crystal; case; method; remark; Cu 2p3/2 BE (vs. EF, one-point calibration to experiment) [eV]; Cu 2p3/2 binding energy shift relative to the substrate peak [eV]
adsorbate-free Cu(111); "surface Cu atom (bonded to 9 Cu, and to Si of the adsorbate; 0.1 Å above the adsorbate-free surface's top heavy atom; one of 2 alike) beside the adsorbed product of the step SiMe3(NMe2) → SiMe3* + NMe2*, 1.14 nm⁻² coverage"; RPBE ΔSCF on r2SCAN+rVV10 geometries; "its lab check passed, but had no case like this; the product may have lower forms"; 932.70; -0.11